formula  space group  theory  remark  result
BaSr2CaO4  P4/mmm  r²SCAN  -  isotropic shear modulus μ (Hill approximation) 54.29 GPa; E_VRH 135.8 GPa; νH 0.251; longitudinal sound speed in the polycrystalline material 5.776 km/s; transverse sound velocity vt of the polycrystalline aggregate 3.330 km/s; θD from elastic constants 422.7 K
triclinic S₂SeTeTl₈  P1̄, no. 2  r²SCAN  -  isotropic shear modulus μ (Hill approximation) 7.64 GPa; E_VRH 19.80 GPa; highest Γ-point phonon frequency of the simulation cell 176.0 cm^-1; ΔH_mix relative to Tl₄SSe (C2/m) and Tl₄STe (C2/m) 2.441 meV atom⁻¹; νH 0.296; longitudinal sound speed in the polycrystalline material 1.827 km/s
rhombohedral Ag₂AlCuSc₄  R3̄m, no. 166  PET-OMat-S (machine-learned potential)  -  isotropic shear modulus μ (Hill approximation) 33.11 GPa; E_VRH 87.28 GPa; single-crystal elastic constant C11 133.9 GPa; single-crystal elastic constant C12 61.90 GPa; single-crystal elastic constant C13 44.24 GPa; single-crystal elastic constant C33 149.9 GPa
rhombohedral LiO₆Pb₂Sc  R3, no. 146  SevenNet-0 (machine-learned potential)  -  isotropic shear modulus μ (Hill approximation) 42.60 GPa; E_VRH 110.2 GPa; single-crystal elastic constant C11 157.5 GPa; single-crystal elastic constant C12 73.16 GPa; single-crystal elastic constant C13 53.90 GPa; single-crystal elastic constant C33 130.7 GPa
CuTaNbSb3  I212121  PET-OMAD-S (machine-learned potential)  -  isotropic shear modulus μ (Hill approximation) 72.22 GPa; E_VRH 183.1 GPa; highest Γ-point phonon frequency of the simulation cell 234.1 cm^-1; ΔH_mix relative to CuNb₂Sb₃ (P4̄m2) and CuTa₂Sb₃ (P4̄m2) -0.343 meV atom⁻¹; νH 0.267; longitudinal sound speed in the polycrystalline material 4.745 km/s
Tl2HfCl4IBr  Cm  GGA-PBEsol  -  isotropic shear modulus μ (Hill approximation) 4.03 GPa; E_VRH 10.97 GPa; highest Γ-point phonon frequency of the simulation cell 314.8 cm^-1; ΔH_mix relative to Tl₂HfCl₄Br₂ (C2/m) and Tl₂HfCl₄I₂ (C2/m) 1.776 meV atom⁻¹; νH 0.359; longitudinal sound speed in the polycrystalline material 1.791 km/s
monoclinic Ag₃Cu₂Pt  Cm, no. 8  EAM (force field)  doubtful: it relaxed to a cell whose proportions differ from the given one's by over 8%  isotropic shear modulus μ (Hill approximation) 38.65 GPa; E_VRH 105.9 GPa; highest Γ-point phonon frequency of the simulation cell 212.1 cm^-1; ΔH_mix relative to PtCu₅ (C2/m) and PtAg₅ (C2/m) 66.47 meV atom⁻¹; νH 0.370; longitudinal sound speed in the polycrystalline material 3.945 km/s
Nb5VNi2  P-4m2  SevenNet-0 (machine-learned potential)  -  isotropic shear modulus μ (Hill approximation) 40.16 GPa; E_VRH 112.2 GPa; highest Γ-point phonon frequency of the simulation cell 193.1 cm^-1; ΔH_mix relative to V₃Ni (Pm3̄n) and Nb₃Ni (Pm3̄n) 28.59 meV atom⁻¹; νH 0.397; longitudinal sound speed in the polycrystalline material 5.339 km/s
tetragonal GeIrMg  P4/nmm, no. 129  MACE-MPA-0 (machine-learned potential)  -  isotropic shear modulus μ (Hill approximation) 50.11 GPa; E_VRH 131.0 GPa; single-crystal elastic constant C11 196.5 GPa; single-crystal elastic constant C12 75.92 GPa; single-crystal elastic constant C13 68.86 GPa; single-crystal elastic constant C33 198.9 GPa
monoclinic As₄BeGeSiZn  C2, no. 5  PET-MAD-S 1.6 (machine-learned potential)  -  isotropic shear modulus μ (Hill approximation) 47.90 GPa; E_VRH 117.1 GPa; highest Γ-point phonon frequency of the simulation cell 514.9 cm^-1; ΔH_mix relative to BeZnSi₂As₄ (C2) and BeZnGe₂As₄ (C2) -0.058 meV atom⁻¹; νH 0.222; longitudinal sound speed in the polycrystalline material 5.313 km/s
SnGeSi4  P3m1  SevenNet-0 (machine-learned potential)  -  isotropic shear modulus μ (Hill approximation) 25.58 GPa; E_VRH 67.66 GPa; single-crystal elastic constant C11 102.9 GPa; single-crystal elastic constant C12 45.67 GPa; single-crystal elastic constant C13 41.78 GPa; single-crystal elastic constant C33 108.0 GPa
orthorhombic Au₃Cu₂  Fmmm, no. 69  EAM (force field)  -  isotropic shear modulus μ (Hill approximation) 34.73 GPa; E_VRH 96.01 GPa; single-crystal elastic constant C11 198.3 GPa; single-crystal elastic constant C12 103.5 GPa; single-crystal elastic constant C13 126.7 GPa; single-crystal elastic constant C33 135.8 GPa